Simulation summary

1. single Mo adatom on free-standing pristine graphene, TS for passing through the sheet: r2SCAN+rVV10 (remark: the spin state depends on the k-mesh) atomic moment of molybdenum by Hirshfeld analysis 1.70 μ_B, total magnetic moment 2 μ_B
2. lone molybdenum atom on a free-standing one-layer 1T-ZrS$_2$ membrane with one missing S atom in the top face, TS for passing through the sheet: r2SCAN+rVV10 (remark: the spin state depends on the k-mesh; the top is a crossing of two electronic states) atomic moment of molybdenum by Hirshfeld analysis 0.41 μ_B, total magnetic moment 2 μ_B